At the DFT (r2SCAN) level, an O atom (neighbours Zn at 1.85 Å (which has 3 O), Ga at 1.92 Å (4 O), Zn at 2.14 Å (4 O), In at 2.41 Å (6 O); 1.92 Å from the defect) at an O vacancy (charge +2; the missing O was bonded to 1 Ga and 2 Zn; nearest metals Zn at 2.0 Å, Zn at 2.0 Å, Ga at 2.6 Å, Ga at 2.9 Å and In at 3.7 Å) in amorphous InGaZnO4 (remark: such values missed their lab check; a learned potential made the glass; includes a lasting rearrangement of the glass) shows a ¹⁷O QCC (C_Q) of -3.87 MHz and an EFG asymmetry parameter η of 0.65.
According to HSE06 on r2SCAN geometries, an O atom (bonded to 2 Ga and 1 Zn; 2.58 Å from the defect) at an O vacancy holding one H (charge -1; as H on metal; the missing O was bonded to 2 In, 1 Ga and 1 Zn; nearest metals Ga at 1.8 Å, In at 1.9 Å, Zn at 2.6 Å, In at 3.0 Å and Ga at 3.6 Å) in amorphous 1:3:2 indium-gallium-zinc oxide (remark: such values missed their lab check; a learned potential made the glass; it may ionize in a larger cell; metals trap two of the electrons, and in HSE06 such forms are almost never as stable as charge +1) has a ¹⁷O QCC (C_Q) of 4.76 MHz.
According to r2SCAN with semicore states, an O atom (bonded to 3 Ga at 1.91 Å) in amorphous 1:3:6 indium-gallium-zinc oxide (defect-free, quenched sample 3) (remark: such values missed their lab check; a learned potential made the glass) has a ¹⁷O QCC (C_Q) of 5.58 MHz.
According to LAK on r2SCAN geometries, an O atom (bonded to 4 Zn; 2.87 Å from the defect) at interstitial H (charge -1; as a hydroxyl; nearest metals Zn at 2.5 Å, Zn at 2.5 Å, Zn at 2.6 Å, Zn at 2.6 Å and In at 2.7 Å) in amorphous In-Zn oxide (In:Zn = 1:2) (remark: such values missed their lab check; a learned potential made the glass; it may ionize in a larger cell; metals trap two of the electrons, and in HSE06 such forms are almost never as stable as charge +1) has a ¹⁷O QCC (C_Q) of -1.69 MHz.